- missing O atom near the interface of amorphous Al2O3 with amorphous InGaZn4O7, site in the amorphous Al2O3 film, 0.7 Å off interface 1, bonds to 2 aluminum and 1 zinc: HSE06 (remark: one site in one model) total spin moment in charge state +1 1 μ_B, minimum Al-Zn distance across the vacancy (q = +1) 2.91 Å, Hirshfeld spin population of the most spin-polarized atom, Zn, charge state +1 0.35 μ_B
- an O vacancy near the interface of SiO2 on Si(001) (model 3), 2.7 Å into the amorphous SiO2 from interface 1, at a site bonded to 2 Si: HSE06 (remark: one site in one model) total spin moment in charge state +2 0.00 μ_B, d(Si–Si), shortest across the vacancy in the +2 charge state 5.03 Å
- O vacancy with added H near the amorphous Al2O3/amorphous InGaZnO4 interface, depth in a-InGaZnO4 = 1.5 Å, relative to interface 1: HSE06 (remark: one site in one model; the passivant doesn't stay bonded at the defect) total spin moment in charge state +3 0.00 μ_B, nearest-neighbour distance of the H atom (H–O), q = +3 0.987 Å, intrinsic atomic orbital (IAO) partial charge of H in charge state +3 0.37 e
- a C dangling bond (backed by three Si) with added SH near the interface of SiO2 on the polar faces of 4H-SiC, 0.9 Å into the 4H-SiC from interface 2, the C face, (000-1), of 4H-SiC against SiO2: HSE06 (remark: one site in one model) total spin moment in charge state 0 0.00 μ_B
- missing O atom near the interface of amorphous ZrO2 with amorphous Al2O3, site in the amorphous Al2O3 film, 0.1 Å off interface 1, bonds to 1 aluminum and 2 zirconium: HSE06 (remark: one site in one model) total spin moment in charge state 0 0.00 μ_B, minimum Al-Zr distance across the vacancy (q = 0) 3.15 Å
- Sn-site Bi in free-standing 1T-SnSe2 single layer: HSE06 (remark: such sites, shapes and spins missed their lab check) spin magnetic moment per supercell, charge state +2 1 μ_B, separation between the Bi atom and its closest neighbour, Se, for q = +2 2.71 Å, Bi Bader charge, charge state +2 1.11 e, spin magnetic moment per supercell, charge state +1 0.0 μ_B, separation between the Bi atom and its closest neighbour, Se, for q = +1 2.73 Å, Bi Bader charge, charge state +1 1.14 e
- Au_Pd in free-standing monolayer penta-PdS2: HSE06 (remark: such sites, shapes and spins missed their lab check) spin magnetic moment per supercell, charge state +1 0.0 μ_B, separation between the Au atom and its closest neighbour, S, for q = +1 2.37 Å, Au Bader charge, charge state +1 0.43 e, spin magnetic moment per supercell, charge state 0 1 μ_B, separation between the Au atom and its closest neighbour, S, for q = 0 2.42 Å, Au Bader charge, charge state 0 0.36 e
- O vacancy with added N near the amorphous HfO2/amorphous In3GaZn2O8 interface, depth in a-In3GaZn2O8 = 2.9 Å, relative to interface 1: HSE06 (remark: one site in one model) total spin moment in charge state +2 1 μ_B, nearest-neighbour distance of the N atom (N–O), q = +2 1.356 Å, intrinsic atomic orbital (IAO) partial charge of N in charge state +2 -0.28 e, Hirshfeld spin population of the most spin-polarized atom, N, charge state +2 0.68 μ_B
- an adatom of F on free-standing monolayer SnO: HSE06 (remark: such sites, shapes and spins missed their lab check) spin magnetic moment per supercell, charge state -2 1 μ_B, separation between the F atom and its closest neighbour, Sn, for q = -2 2.04 Å, F atom height h relative to the outer atomic plane of the sheet at charge -2 1.36 Å, F Bader charge, charge state -2 -0.83 e
- Mo_S point defect in suspended monolayer 2H-WS2: HSE06 (remark: such sites, shapes and spins missed their lab check) spin magnetic moment per supercell, charge state +1 1 μ_B, separation between the Mo atom and its closest neighbour, S, for q = +1 2.56 Å, Mo Bader charge, charge state +1 0.63 e, spin magnetic moment per supercell, charge state 0 2 μ_B, separation between the Mo atom and its closest neighbour, W, for q = 0 2.67 Å, Mo Bader charge, charge state 0 0.54 e
- oxygen ad-atom on a free-standing WSi2N4 sheet one layer thick: HSE06 (remark: such sites, shapes and spins missed their lab check) spin magnetic moment per supercell, charge state -2 0.0 μ_B, separation between the O atom and its closest neighbour, Si, for q = -2 1.53 Å, O atom height h relative to the outer atomic plane of the sheet at charge -2 2.35 Å, O Bader charge, charge state -2 -1.61 e
- free-standing h-BN monolayer with one N vacancy and one Se atom on its surface, the relaxed defect's two sides differ, and one is called the upper, where it lands from below: RPBE-D3(0) on r²SCAN+rVV10 geometries magnetic moment from the integrated net spin density 1 μ_B